Computed values

* BiPd2Sr (Pna2_1): WC calculated bandgap energy 0.0 eV
* PtCo2Rh (I-4m2): optB88-vdW calculated bandgap energy 0.0 eV
* C14 Laves phase Re2Sc: DFT-PBEsol calculated bandgap energy 0.0 eV [experiment: band gap = 0 eV (MgZn2 type, a metal, no gap)]
* ReMo2S4Se2 (Cm), freestanding sheet, layer count 2: rev-vdW-DF2 calculated bandgap energy 0.0 eV
* GaNi2V (P4/mmm): DFT-r2SCAN calculated bandgap energy 0.0 eV
* Ni2Ge3O8 (C2/m), (110) surface, 14.6 Å thick film: HSE03 calculated bandgap energy 3.4 eV
* In2O3 (R-3), (11-20) surface, 5.5 Å thick film: DFT-r2SCAN calculated bandgap energy 1.6 eV [experiment: bulk In2O3 (cubic bixbyite, Ia-3): optical gap = 3.75 eV]
* Zn3Hg2Se5 (Imm2), (100) surface, 6.2 Å thick film: HISS calculated bandgap energy 2.5 eV
* In3Al2NP4 (Cm): HSE12+SOC calculated bandgap energy 1.5 eV
* AlCu4Y5 (P4/mmm), (110) surface, 7.3 Å thick film: DFT-HSE06 calculated bandgap energy 0.0 eV
* Ta3Se4 (P6_3/m): DFT-PBEsol calculated bandgap energy 0.0 eV
* ZnSn2BeTe4 (P-1): DFT-PBEsol calculated bandgap energy 0.0 eV